DFT results

At the r2SCAN meta-GGA level, GeSi (space group #151) shows a modulus of rigidity of 48 GPa and a Young's modulus of 119 GPa.
At the r2SCAN meta-GGA level, As2O8Ra3 (space group #164) shows a modulus of rigidity of 20 GPa and a Young's modulus of 52 GPa.